Calculated properties

Formula, Space group, Case, Theory, Remark, Work function [eV], experiment
orthorhombic MoPt2(001) slab, Immm, 8.3 Å thick layer, DFT-PBEsol, -, 5.52, -
tetragonal Pd4Se(001) slab, P-421c, 8.5 Å thick layer, DFT-PBE, -, 4.59, -
orthorhombic copper aluminum selenide, Amm2, "atomically thin sheet, 2-layer-thick film", DFT-PBE, doubtful, 4.28, -
cubic columbium carbide(110) slab, F-43m, 3.4 Å thick layer, DFT-PBE, -, 4.21, NbC (Fm-3m): work function 3.8 eV